Computed values

When the reaction S(surface) + 1/2 F2(g) → F(surface) + 1/2 S2(g) on monolayer MoS₂ with 1.4 S per nm² replaced by F (simulation cell with a 1.40 nm² cross-section parallel to the surface) is calculated with RPBE//r2SCAN+rVV10 (remark: not checked against measurements), the mean ΔE_rxn from zero up to this coverage is 0.01 eV.
When the reaction [CH3O3S]* + Ru(tmm)(CO)3 → [CH3O3S]Ru(tmm)(CO)2* + CO (Ru(tmm)(CO)3 = tricarbonyl(trimethylenemethane)ruthenium) at a full inhibitor layer of methanesulfonic acid (bound by MeSO3H + OH* → CH3SO3* + H2O; 3.4 per nm²), less one molecule per cell, on a-SiO₂ with a surface OH coverage of 4.1 per nm² (1.45 nm² periodic slab, gas held at 10 Pa) is calculated with transition-state theory on r2SCAN+rVV10 (remark: not checked against measurements; an unconfirmed saddle; one patch of a glass that a learned potential made; the slab has a lower form; with estimated vibrations), the log10 of the prefactor of the reaction from the adsorbed state in s⁻¹ at 250 °C is 11.9 and the base-10 logarithm of the unimolecular rate constant from the adsorbed state in s⁻¹ at 250 °C is -7.6.
When an In atom (with a share of the trapped electrons; neighbours O at 2.13, 2.14, 2.15, 2.24 and 2.49 Å; nearest metal Ga at 2.92 Å; 2.0 Å from the defect) at an O vacancy (charge 0; the missing O was bonded to 2 In and 2 Ga; nearest metals In at 2.0 Å, In at 2.0 Å, Ga at 2.1 Å, Ga at 2.5 Å and Ga at 3.1 Å) in amorphous In-Ga-O with In:Ga = 1:5 is calculated with HSE06 on r2SCAN geometries (remark: such values missed their lab check, which had only other elements; a learned potential made the glass), the indium-115 quadrupolar coupling C_Q is 239 MHz and the EFG asymmetry parameter η is 0.30.
When the elementary step cyclo[C(CHC)CCHCHCH]* + O* -> cyclo[C(CHC)CCCHCH]* + OH* on the Ir(111) surface is calculated with harmonic transition-state theory on rev-vdW-DF2 (remark: this method missed its lab check on barriers), the log10(kf/s⁻¹) at 200 °C, per site at unit coverages is -1.4, the log10(kf/s⁻¹) at 300 °C, per site at unit coverages is 1.3, the log10(kf/s⁻¹) at 400 °C, per site at unit coverages is 3.2 and the log10 of the reverse rate constant in s⁻¹ at 300 °C, per site at unit coverages is 6.3.
We ran DFT-r2SCAN on an O atom (bonded to 1 In, 2 Ga and 1 Zn; 2.76 Å from the defect) at an O vacancy (charge +2; the missing O was bonded to 1 Ga and 2 Zn; nearest metals Zn at 2.4 Å, Zn at 2.5 Å, Ga at 2.7 Å, In at 2.9 Å and Ga at 3.4 Å) in amorphous In-Ga-Zn-O (In:Ga:Zn = 5:1:3) (remark: not checked against measurements; a learned potential made the glass; without the cell's charged background, about 0.2 eV higher per unit of positive charge; with the core hole its sign may differ) and found that its O 1s binding energy shift without final-state effects, relative to the O average in the defect-free film is 0.76 eV and its O 1s BE shift (initial state only, same atom, defective minus pristine) is -0.33 eV.
We ran RPBE//rev-vdW-DF2 on the elementary step SiH₃OC(CH₃)(CHC(CH₃)(O))* → SiH₂OC(CH₃)(CHC(CH₃)(O))* + H* over the Rh(211) slab (remark: not checked against measurements; a lower, chelated state may have been missed) and found that its energy change of the surface reaction, each species adsorbed on its own is -1.50 eV.
When a 4-layer stack of MoSe2 in AbA CaC BcB CbC stacking (sites lettered from the bottom, anions in capitals) is calculated with r2SCAN+rVV10, the unit-cell parameter frozen at the single-layer value is 3.302 Å.
We ran detailed balance with unit sticking on r2SCAN+rVV10//rev-vdW-DF2 on atomic Cl on Si-terminated IrSi(011) (axes b < a < c) (remark: the same calculation in rev-vdW-DF2 missed its lab check on binding energies) and found that its log10 of the thermal desorption rate constant k_des in s⁻¹ at 200 °C is -25.9, its log10 of the thermal desorption rate constant k_des in s⁻¹ at 300 °C is -18.9 and its log10 of the thermal desorption rate constant k_des in s⁻¹ at 400 °C is -14.0.